When the Co2Ni3Cu(100) surface (#123) (terminated by a half-occupied layer of Co2Cu, with 3 Ni beneath) is calculated with r²SCAN, the surface energy per unit area is 2.46 J/m^2.
When a V_Bi center in AcBi3S6 (#11) (lattice site 2e (0.06, 0.25, 0.16), growth environment where the defect forms most readily) is calculated with r²SCAN+rVV10 with HSE06 band edges (remark: further charges may be stable), the formation energy ΔEf with the Fermi level at the center of the bandgap is 1.76 eV.
We ran r²SCAN on the Cu2Mg7O9(023) surface (#2) (Cu2Mg7O9-terminated, with Cu2Mg7O9 beneath, from the bulk band edges) and found that its ionisation energy is 4.10 eV.
When the EuAgP(10-12) surface (#194) (AgP-terminated, with 2 Eu beneath) is calculated with r²SCAN, the directionally averaged tensile surface stress is 0.5 N/m.
When the Gd3CuSiS7(10-10) surface (#173) (S-terminated, with S and Gd beneath) is calculated with r²SCAN, the sphere-integrated magnetic moment of the topmost gadolinium atoms is 6.93 Bohr magnetons.
We ran r²SCAN on a dilute solid solution of cobalt in D88 Zr5Si3 (remark: it replaces Si; with a chemical potential of -1.84 eV for the replaced atom) and found that its solution enthalpy referenced to the pure solute element is 0.81 eV.
When a Cu_i center in Cs(NH3)NH2 (#62) (in equilibrium with the competing phases the host would decompose into) is calculated with r²SCAN with HSE06 band edges, the ΔEf(q = +1) with the Fermi energy at the VBM is -1.07 eV and the ΔEf(q = -1) with the Fermi energy at the VBM is 6.17 eV.
We ran HSE on a La_Zr-La_Hf pair in HZO (#7) (ordered alloy) (remark: the host may rearrange around La_Hf–La_Zr(+1)) and found that its total magnetic moment in charge state +1 is 1 Bohr magnetons.